First-principles data

argutite (germanium dioxide), Ag interstitial migration, path: the lowest for long-range travel along one line, charge +2 by DFT (PBEsol) (remark: not checked against measurements) => migration energy 0.28 eV, migration volume (positive if pressure raises the barrier) -0.6 Å³
tantalum nitride (TaN) (P6̄2m), Pt interstitial migration by RPBE on r2SCAN geometries (remark: not checked against measurements) => activation energy for migration in the [001] direction 2.99 eV, upper bound on the migration barrier for three-dimensional diffusion 3.72 eV, E_int − E_min, with E_int for the true interstitial and E_min for the lowest-energy form, on a host site 1.80 eV, direct interstitial hopping barrier (no intermediate substitutional configuration) 1.83 eV
Ti2N (P42/mnm), Ca migration by the vacancy mechanism, on Ti's site, paired with a vacancy of Ti by DFT (r2SCAN) (remark: not checked against measurements; activation energies built on it missed their lab check) => activation energy for migration in the [001] direction 2.42 eV, upper bound on the migration barrier for three-dimensional diffusion 2.61 eV, highest transition-state energy among the impurity hops, referenced to the ground-state impurity–vacancy complex 0.68 eV
diffusion of the interstitial O along the coincidence interface of tetragonal MoSi2(110) with Ti(0001), commensurate 4:9 supercell, rotated 0.1°, with Ti strained 2.8%/2.5% by DFT (r2SCAN) (remark: this method missed its lab check; an idealized interface; the defect probably lies lower away from the interface) => migration barrier Em, [1̄11] direction 1.79 eV, migration barrier in the plane, perpendicular to [1̄11] 1.79 eV, migration barrier along the easiest direction, referenced to bulk 0.94 eV, migration barrier in the easiest direction minus the bulk's, plus the segregation energy -4.93 eV